O6PdSb2 (space group P42/mnm, tetragonal)
functional: r2SCAN
band gap pressure coefficient: 8.8 meV/GPa
computed band gap volume deformation potential: -1.71 eV
computed slope of the minimum direct gap vs. ln(V/V0): -1.16 eV
logarithmic volume derivative of the magnetic moment: -0.06
K: 194 GPa

NpRb3S6Sc2 (space group C2/m, monoclinic)
functional: r2SCAN+rVV10
formation energy: -2.0 eV/atom